Q: What does r2SCAN + T-matrix give for Ni on Ga's site in zinc-blende GaAs (F-43m) (charge -1, 2 unpaired electrons) (remark: not checked against measurements; the defect's scattering is probably a little low; a charged defect's resonance can depend on the cell's size; leaves out scattering by the defect's spin or reorientation)?
A: The lowest resonant phonon-scattering frequency (sharp or broad, from the scattering phase shifts) is 1.5 THz.

Q: What does PBEsol (partly with r2SCAN force constants) + T-matrix give for nickel in an interstitial position in magnesium monoxide (neutral charge state) (remark: not checked against measurements; rough, as an atom is too loosely held to be harmonic)?
A: The lowest resonant phonon-scattering frequency (sharp or broad, from the scattering phase shifts) is 1.3 THz.

Task: estimate the PBEsol (partly with r2SCAN force constants) + T-matrix result for fluorine in an interstitial position in germanium (in the q = -1 charge state) (remark: not checked against measurements; the host's gap nearly or wholly closes in this functional).
Answer: lowest resonant phonon-scattering frequency (sharp or broad, from the scattering phase shifts) 2.0 THz

Q: What does r2SCAN + T-matrix give for a gold substitutional on silicon in beta-trisilicon tetranitride (P63/m, #176) (net charge -3, off-centre Au in the optimised geometry) (remark: not checked against measurements; the defect's scattering is probably a little low; a charged defect's resonance can depend on the cell's size; this method makes the pure crystal's conductivity far too high)?
A: The lowest resonant phonon-scattering frequency (sharp or broad, from the scattering phase shifts) is 1.9 THz.

Task: estimate the PBEsol (partly with r2SCAN force constants) + T-matrix result for an iron substitutional on carbon in 3C-carborundum (charge-neutral defect, Fe relaxed from the lattice site to an interstitial-like position next to a vacancy) (remark: not checked against measurements; from a small supercell, whose images affect the defect strongly; rough, as a distortion around the defect is nearly unstable).
Answer: lowest resonant phonon-scattering frequency (sharp or broad, from the scattering phase shifts) 2.5 THz

Q: What does HSE06 (partly with r2SCAN force constants) + T-matrix give for substitutional chromium in elemental silicon (neutral charge state, spin magnetic moment 2 μ_B) (remark: not checked against measurements; leaves out scattering by the defect's spin or reorientation; from a small supercell, whose images affect the defect strongly)?
A: The lowest resonant phonon-scattering frequency (sharp or broad, from the scattering phase shifts) is 2.6 THz.

Q: What does r2SCAN + T-matrix give for a hafnium substitutional on boron in c-boron monophosphide (net charge +1, off-centre Hf in the optimised geometry) (remark: not checked against measurements)?
A: The lowest resonant phonon-scattering frequency (sharp or broad, from the scattering phase shifts) is 2.8 THz.

Task: estimate the HSE06 (partly with r2SCAN force constants) + T-matrix result for V_O in monoclinic hafnium(IV) oxide (fourfold-coordinated O site, +2 charge state) (remark: not checked against measurements; the defect's scattering is probably a little low; a charged defect's resonance can depend on the cell's size; the host's anharmonic force constants fit less well than usual; a lower structure may have been missed; this charge state may not be the stable one).
Answer: lowest resonant phonon-scattering frequency (sharp or broad, from the scattering phase shifts) 5.0 THz

Q: What does PBEsol (partly with r2SCAN force constants) + T-matrix give for a niobium substitutional on gallium in gallium mononitride (in the q = +2 charge state) (remark: not checked against measurements; the defect's scattering is probably a little low; a charged defect's resonance can depend on the cell's size; from a small supercell, whose images affect the defect strongly)?
A: The lowest resonant phonon-scattering frequency (sharp or broad, from the scattering phase shifts) is 7.7 THz.

Task: estimate the HSE06 (partly with r2SCAN force constants) + T-matrix result for interstitial Ni in rutile SnO2 (P42/mnm) (charge +2, 2 unpaired electrons) (remark: not checked against measurements; the defect's scattering is probably a little low; a charged defect's resonance can depend on the cell's size; leaves out scattering by the defect's spin or reorientation).
Answer: lowest resonant phonon-scattering frequency (sharp or broad, from the scattering phase shifts) 3.1 THz

Q: What does HSE06 (partly with r2SCAN force constants) + T-matrix give for hydrogen in an interstitial position in aluminium nitride (in the q = +1 charge state) (remark: not checked against measurements; the defect's scattering is probably a little low; a charged defect's resonance can depend on the cell's size; rough, as an atom is too loosely held to be harmonic)?
A: The lowest resonant phonon-scattering frequency (sharp or broad, from the scattering phase shifts) is 3.4 THz.

Q: What does HSE06 (partly with r2SCAN force constants) + T-matrix give for a chromium substitutional on germanium in zinc-blende GeSi (ordered supercell, q = 0, 2 unpaired spins) (remark: not checked against measurements; leaves out scattering by the defect's spin or reorientation; from a small supercell, whose images affect the defect strongly; the real, disordered material conducts heat much less well)?
A: The lowest resonant phonon-scattering frequency (sharp or broad, from the scattering phase shifts) is 2.5 THz.